We ran rev-vdW-DF2 on the band of the bend of CH bonded to two C and Hf (the 6th highest in wavenumber of 6 such; 3 modes per cell) at the reacting site before the step O-H* + (O)2Hf(C5H5)(NMe2)* → (O)3Hf(C5H5)* + HNMe2 (earlier: HfCp(NMe2)3 binds at O-H and loses NMe2 as HNMe2, then the grafted group loses NMe2 as HNMe2 to another O-H) on amorphous SiO2 surface with 4.1 OH groups per nm² (simulation cell of 1.5 nm²) (remark: such values missed their lab check in r2SCAN+rVV10; one small patch, and a learned potential made the glass) and found that its intensity-weighted harmonic frequency ΣI_iω_i/ΣI_i is 797 cm⁻¹.